Crystal	Symmetry	System	Theory	Remark	Result
surface reaction SiHCl3* → SiHCl2* + Cl* over NiSi(111) (Ni/Si termination) at an iPr-dad coverage of 0.6 per nm²	-	1.54 nm² cell, iPr-dad: 1,4-diisopropyl-1,4-diazabutadiene	harmonic transition-state theory on RPBE//rev-vdW-DF2	the path may rise further; only an estimate, as no saddle converged	log₁₀(k_−1/s⁻¹), reverse step, per site with θ = 1 for each reacting adsorbate, T = 300 °C -3.5
monoclinic ZrO2	-	silicon-for-zirconium substitution complexed with a carbon-for-oxygen substitution, charge state +1, total spin 1/2, O site with CN = 4 (avg. O–Zr 2.21 Å), point group ≈ C1	HSE06	this charge is never the stable one	total carbon spin population 0.73 electrons; total oxygen spin population 0.21 electrons; total silicon spin population 0.03 electrons; total zirconium spin population 0.04 electrons
a-Si3N4 (4.3 F nm⁻², 4.3 NH nm⁻²)	-	etch step (*N)2(*NH)SiF + HF(g) + H2O(g) → (*N)(*NH)SiF2 + *NH + H2O(g) (HF breaking the Si-N back bond (to *N), with H2O as the proton's relay), fourfold-coordinated Si, initially 1.59 Å from F and 1.69/1.80/1.84 Å from its N neighbors, 1.80 Å bond dissociates, 1.16 nm² simulation cell	HSE06-D3(BJ)//r2SCAN+rVV10	not checked against measurements; one patch of a glass that a learned potential made; one site of one small amorphous model; the surface is metastable, as it has a lower form	co-adsorption energy of the two reactant molecules (negative if bound) -1.15 eV; ΔEr for the most favorable site identified (isolated reactants → isolated products) -2.17 eV
amorphous phase of In-Ga-Zn-O with 2:1:3 cation stoichiometry	-	O atom (neighbours Zn at 1.90 Å (which has 4 O), Ga at 1.92 Å (4 O), Zn at 1.96 Å (4 O), In at 2.27 Å (6 O); 2.8 Å from the defect) at an O vacancy (charge +2; the missing O was bonded to 2 In and 1 Zn; nearest metals Zn at 2.4 Å, Zn at 2.6 Å, In at 2.7 Å, In at 3.0 Å and In at 3.1 Å)	r2SCAN	not checked against measurements; a learned potential made the glass; without the cell's charged background, about 0.2 eV higher per unit of positive charge; with the core hole its sign may differ	O 1s XPS binding energy shift (initial-state approximation) referenced to the mean of all O sites in the defect-free film 0.57 eV; defect-induced initial-state shift in the O 1s binding energy of the same atom 0.36 eV
(111) CaF2	-	top Ca atom (originally bonded to 7 F) carrying 1 Me2amd (the surface has 1 F fewer; Me2amd = N,N'-dimethylacetamidinate), in-plane supercell area: 1.52 nm2	r2SCAN+rVV10	-	atoms-in-molecules (AIM) Bader charge of Ca 1.69 e; total ligand charge by Bader partitioning -0.79 e; distance the Ca atom is displaced outwards 0.10 Å; shortest bond length between the Ca atom and the surface 2.32 Å; remaining back-bond count of the Ca atom to the surface 6
hafnon (HfSiO4)	-	interstitial hydrogen atom complexed with an yttrium-for-hafnium substitution, charge -1, spin 1/2, about C1 symmetry, nucleus: O with 1 Si at 1.64 Å and 2 Hf at 2.12 to 2.28 Å, 2.02 Å from the atom with the most spin	DD-PBE0 on HSE06 geometries	this charge is never the stable one	¹⁷O A_iso -37.7 MHz; A_dip(¹⁷O) (A∥ = A_iso + 2A_dip) -13.5 MHz; nuclear quadrupole coupling constant of ¹⁷O -2.74 MHz; N↑ − N↓ in the atom's Voronoi cell 0.074 electrons
monoclinic ZnGaInO4	P2/m	silicon-for-gallium substitution complexed with a nitrogen-for-oxygen substitution, ordered cations, at the O site with nearest neighbours 2 Ga + 2 Zn (d_avg = 2.03 Å), spin moment 1 μB in the +1 charge state and 0 μB in the 0 charge state	DD-r2SCAN	such barriers missed their lab check, and real ones can be far lower	classical electron capture barrier at charge +1 from the configuration coordinate diagram 0.07 eV; Marcus barrier for electron capture in charge state +1 0.07 eV; classical hole trapping barrier from configuration-coordinate potential energy curves, defect charge 0 before capture 0.31 eV; Marcus barrier for valence-band hole capture by the 0 charge state 0.16 eV
non-crystalline Ta3N5	-	reaction Ta-N + NH3 → Ta-NH2 + H-N of one molecule with one Ta-N bond, one bond selected for low ETS, r = 1.97 Å, CN(attacked Ta) = 5 N, CN(leaving N) = 3 Ta, θ(Ta–N–Ta) = 100° and 135° relative to the bond	transition-state theory on r2SCAN+rVV10	not checked against measurements; a learned potential made the glass; other bonds change too; may be several orders of magnitude too high; the search is unsure in glasses with a metal; includes the molecule's move from another atom, where it may react more easily; the attacked bond doesn't fully break; no tunnelling or back reaction	decadic logarithm of the rate coefficient in s⁻¹ for a molecule in the site neighbouring the bond at 25 °C 6.3
initially clean Ru(10-10) after adsorption of 4.4 N atoms per nm²	-	reaction NH3(g) → N(surface) + 3/2 H2(g), in-plane supercell area: 0.92 nm2	rev-vdW-DF2//r2SCAN+rVV10	r2SCAN+rVV10 missed its lab check; r2SCAN+rVV10's magnetism here may be an artefact	integral reaction energy at this coverage, averaged from zero coverage 0.05 eV
a-InZnO (In:Zn = 5:1)	-	O atom (bonded to 4 In at 2.10 to 2.24 Å), sample 7, generated by quenching, no defect introduced	r2SCAN	such values missed their lab check; a learned potential made the glass	electric quadrupole coupling constant C_Q of the O-17 nucleus -2.03 MHz; electric-field-gradient (EFG) asymmetry η 0.59
a bilayer of SnSSe (Se-Sn-S from the bottom) on SnS2 in AbC BaC stacking	-	sites lettered from the bottom, anions in capitals, strained to a common lattice	r2SCAN+rVV10	not checked against measurements	VB edge position at Γ relative to E_vac on the upper side -6.541 eV; layer-projected weight of the valence band maximum (VBM) on layer 1 from the bottom 0.00 %; layer-projected weight of the valence band maximum (VBM) on layer 2 from the bottom 100 %; M-valley conduction band edge Ec relative to the vacuum level on the upper side -5.525 eV; fraction of the CBM state localized on layer 1 from the bottom 88 %; fraction of the CBM state localized on layer 2 from the bottom 12 %
bare silicon (001) wafer surface, 2×1 reconstructed	-	reaction SnH4(g) → SnH3* + H* (dissociative adsorption) at the two atoms of one dimer (bare Ge and bare Ge), 2.36 nm² simulation cell	transition-state theory on HSE06-D3(BJ)//r2SCAN+rVV10	r2SCAN+rVV10 missed its lab check on barriers	log10 of the rate coefficient in s⁻¹ for crossing the barrier out of the adsorbed state at 400 °C 9.1; log10 of the rate coefficient in s⁻¹ for crossing the barrier out of the adsorbed state at 600 °C 9.6; log10 of the rate coefficient in s⁻¹ for crossing the barrier out of the adsorbed state at 800 °C 10.0; log10 of the rate coefficient in s⁻¹ for crossing the barrier out of the adsorbed state at 1000 °C 10.2
gaseous Fe(C4H6)(CO)2	-	name: (butadiene)dicarbonyliron	G0W0@ωB97X-D3(BJ)//ωB97X-D3(BJ)	not checked against measurements; a ground state's spin is unsure	negative of the energy of occupied level 1 relative to vacuum, counted from the highest, degenerate levels grouped 7.4 eV; negative of the energy of occupied level 2 relative to vacuum, counted from the highest, degenerate levels grouped 7.6 eV; negative of the energy of occupied level 3 relative to vacuum, counted from the highest, degenerate levels grouped 7.9 eV; negative of the energy of occupied level 4 relative to vacuum, counted from the highest, degenerate levels grouped 8.3 eV; negative of the energy of occupied level 5 relative to vacuum, counted from the highest, degenerate levels grouped 8.8 eV; negative of the energy of occupied level 6 relative to vacuum, counted from the highest, degenerate levels grouped 8.9 eV
O vacancy with added NH near the a-HfO2/a-InGa3Zn2O8 interface	-	0.7 Å from interface 1 on the amorphous InGa3Zn2O8 side	HISS	one site in one model; a metastable level in HSE06; the glass itself may hold the carrier; the passivant doesn't stay bonded at the defect; includes a wider rearrangement of the stack; the same calculation in HSE06 missed its lab check	E(+5/+4) − EV, with EV of amorphous InGa3Zn2O8 3.75 eV
zinc-blende GaAs	F-43m	nickel-for-gallium substitution, neutral defect with 3 unpaired electrons	HSE06	from a small supercell, whose images affect the defect strongly	nearest-neighbor Ni–As distance 2.38 Å; radial force constant of the shortest Ni–As pair 5.5 eV/Å²; distance from Ni to each of its 2nd to 4th closest As neighbours 2.38 Å; Ni–As stretching force constant for the 2nd to 4th nearest As atoms 4.6 eV/Å²
the reaction Al(N(CH3)2)2* + RuCl4* → Al(N(CH3)2)2Cl* + RuCl3* on Al/Ru-terminated RuAl(110)	-	-	optB88-vdW//rev-vdW-DF2	the same calculation in rev-vdW-DF2 missed its lab check	energy barrier measured from the isolated adsorbed reactants 0.39 eV
α-cristobalite SiO2(101) surface with 4.9 single silanol groups per nm²	-	band of the bend of OH bonded to Hf and Si (one mode per cell) at the reacting site after the step O-HfBr3* + H2S → O-HfBr2(SH)* + HBr (earlier: HfBr4 binds at O-H and loses Br as HBr), slab model with a cell area of 1.6 nm²	PBEsol	not checked against measurements; the product may have lower forms	absolute IR intensity A per cell (E-field perpendicular to the surface) 110 km/mol
vapor-phase ligand metathesis of SiF3CH3 with Al(CH3)3 giving SiF2(CH3)2 and Al(CH3)2F	-	-	ωB97X-D3(BJ)	-	d(Si–C) of the new bond in the first product 1.85 Å; BO_Mayer(Si–C) of the new bond in product 1 1.15; Hirshfeld stockholder charge on the first product's silicon atom 0.52 e; new Al–F bond length in the second product 1.67 Å; Al-F Mayer BO (bond formed, product 2) 1.06; Hirshfeld charge on Al in the second product 0.65 e
non-crystalline silicon oxycarbide containing 9 atom % C but no H (simulation cell Si42C10O64)	-	reaction Si-O + CH3OH → Si-OCH3 + H-O of one molecule with one Si-O bond, one site selected for low final-state energy, d(Si–O) = 1.68 Å, ∠Si–O–Si = 125°, attacked Si with 3 O and 1 C neighbors, leaving O with 2 Si	r2SCAN+rVV10	this method missed its lab check on reaction energies; the glass is a bond-switching model	reaction energy relative to the gas-phase molecule and the pristine glass (negative = exothermic) -1.79 eV
diamond cubic Si	Fd-3m	Au on Si's site next to interstitial Mn, charge -1, spin 5/2, about C3v symmetry, nucleus: Mn with 9 Si at 2.50 to 2.76 Å and 1 Au at 2.52 Å, part of the defect and with the most spin	HSE06	not checked against measurements; sensitive to the k-mesh	CQ(⁵⁵Mn) -32.3 MHz; EFG asymmetry (Vxx − Vyy)/Vzz 0.00
wurtzite AlN	-	titanium-for-aluminum substitution, q = +1	r2SCAN + T-matrix	not checked against measurements; the defect's scattering is probably a little low; a charged defect's resonance can depend on the cell's size	lowest resonance frequency in phonon scattering from the phase shifts, including broad resonances 6.5 THz
shorted capacitor of polar (Pca21) Hf0.5Zr0.5O2 (001) on Ti-ended TiN(111) and under RuAl(110)	-	8 cation planes thick, ordered alloy, rock-salt TiN and CsCl-type RuAl strained to fit the film, abrupt single-domain model, polarization counted from cubic fluorite, polarized away from the top interface	HSE06 band edges on the r2SCAN+rVV10 line-up	this method missed its lab check; the film became distorted at an interface	EC − EF at the interface that the polarisation points away from 1.94 eV; n-type SBH (polarization into the interface) 0.80 eV; Φp (P pointing away from the interface) 3.78 eV; Schottky barrier for holes ΦBp (P toward the contact) 4.92 eV
a-GaZnO (Ga:Zn = 5:1)	-	O atom (bonded to 3 Ga; 2.82 Å from the defect) at an O vacancy holding one H (charge +1; as H on metal; the missing O was bonded to 3 Ga; nearest metals Ga at 1.7 Å, Ga at 1.8 Å, Ga at 2.6 Å, Ga at 3.3 Å and Ga at 3.4 Å)	r2SCAN	not checked against measurements; a learned potential made the glass; includes a lasting rearrangement of the glass; without the cell's charged background, about 0.2 eV higher per unit of positive charge; with the core hole its sign may differ	O 1s XPS binding energy shift (initial-state approximation) referenced to the mean of all O sites in the defect-free film 0.98 eV; defect-induced initial-state shift in the O 1s binding energy of the same atom 0.14 eV
wurtzite ZnO	-	phosphorus-for-oxygen substitution, total magnetic moment 1 μB for q = 0 and 0 μB for q = -1	HISS	the carrier changes its orbital on the way; from an extrapolated curve; such barriers missed their lab check, and real ones can be far lower	classical hole trapping barrier from configuration-coordinate potential energy curves, defect charge -1 before capture 1.00 eV